Calculated properties

| compound | symmetry | system | theory | result |
|---|---|---|---|---|
| Cu2YSb2 | Cmcm, orthorhombic | (010) surface plane | r2SCAN+rVV10 | γ_surf 1.14 J m⁻² |
| CdZrN2 | P3m1 | - | r²SCAN | shear modulus μ 60 GPa; modulus of elasticity 161 GPa |
| HfScNaO4 | Pmc2_1, orthorhombic | - | HSE | calculated minimum direct band gap 5.83 eV; calculated energy gap including spin-orbit interaction 5.83 eV |
| chalcopyrite silver aluminum sulfide | - | temperature: 600, bands: hse06, carriers: holes, doping: 19 | perturbation theory (r2SCAN) | optical dielectric constant (AMSET input) 5.3 |
| Ni9SiSb2 | R-3m | - | r²SCAN | shear modulus μ 76 GPa; modulus of elasticity 203 GPa |
| α-Zr5Si4 | - | - | r²SCAN | average interband ε2 from 800 to 2500 nm 30.3; volume-normalized absorption cross-section of a small spherical particle in water, averaged over λ = 700–1350 nm 5.7 μm² per μm³; volume-normalized absorption cross-section of a small spherical particle in water, averaged over λ = 400–700 nm 13.6 μm² per μm³ |
| FeBi3O7 | Imma, orthorhombic | - | r²SCAN | E_f -1.18 eV/atom |
| SnBa2Se3F2 | Pnma, orthorhombic | - | r²SCAN | shear modulus μ 22 GPa; modulus of elasticity 55 GPa |
| GaMg2AsN4 | Pmn2_1, orthorhombic | temperature: 300 | HSE | lattice thermal conductivity along the c axis at 300 K (BTE, HSE06) 67.67 W/m·K |
| SnIn2Y | P4/mmm, tetragonal | - | r2SCAN+rVV10 | volume per atom 24.6 Å³/atom |
| Zn2TeS | I-42d, tetragonal | temperature: 600, bands: hse06, carriers: holes, doping: 19 | perturbation theory (r2SCAN) | optical dielectric constant (AMSET input) 6.8 |
| brannerite-type magnesium metavanadate | - | - | r2SCAN+U | shear modulus μ 40 GPa; modulus of elasticity 97 GPa |
| RuTi5 | C2/m, monoclinic | (110) surface plane | r²SCAN | vacuum work function 3.43 eV |
| BaBF5 | Pmn2_1, orthorhombic | (010) surface plane | r²SCAN | valence band maximum below the vacuum level 10.54 eV |
| wurtzite-stannite MgCu2SiS4 | - | - | Boltzmann equation in r2SCAN | off-diagonal share of the lattice thermal conductivity at 300 K from r2SCAN Boltzmann transport 4.00 %; ratio of the largest to the smallest principal lattice thermal conductivity at 300 K calculated with r2SCAN 1.28; r2SCAN phonon thermal conductivity κph in the direction of poorest heat conduction at 300 K 4.15 W/m·K; r2SCAN average phonon linewidth-to-frequency ratio at 300 K 2.7 %; BTE-calculated mean phonon thermal conductivity κph at 300 K using the r²SCAN functional 4.80 W/m·K |
| In4Pd2Sc | P4/mmm, tetragonal | - | r²SCAN | volume per atom 20.4 Å³/atom |